1. marcasite-type ruthenium diarsenide, -1.5% uniaxial deformation along [010]: PBE hole effective mass (harmonic mean over directions) 0.192 m₀, strain energy per atom 4.101 meV/atom, uniaxial stress σ (positive in tension) -5.109 GPa